First-principles data

## F₆SrV (#225), element: K
the filling of voids (a learned potential's choice of filling) results
moles of K atoms taken up per mole of host formula units: 1

## O₃TlU (#221)
HSE06 hybrid DFT results
maximum local moment m_max: 0.90 μB
volume magnetization μ0M: 0.00 T
E(lowest non-FM order) − E(FM): -7 meV per magnetic atom

## CuO₆Sr₂Te (#87)
constrained RPA (on PBEsol's bands without spin) results
constrained-RPA on-site interaction U for the frontier d manifold: 1.9 eV
cRPA U/W ratio of the frontier d bands: 2.91
energy needed to transfer an electron from one ion to another, normalized by its orbitals' broadening from hopping: 3.00

## Rb2AuI (Fm-3m)
r2SCAN meta-GGA results
formation enthalpy: -1.0 eV per atom